Simulation summary

transition-state theory on r²SCAN+rVV10 (no better than guessing on published processes) run on bare TiN(100) versus amorphous HfO2 with 6.7 OH per nm², initial uptake of MoO2Cl2 after the inhibitor pyridine (100 Pa; a full layer wherever it stays), precursor at 10 Pa (remark: this method missed its lab check on sticking probabilities; first steps on ideal surfaces, not a film's selectivity; one patch of a glass that a learned potential made; this approach missed its lab check on selectivity; uptake on TiN(100) is rough) finished: log10 of the uptake rate on TiN(100) over that on HfO2 (250 °C) = -0.6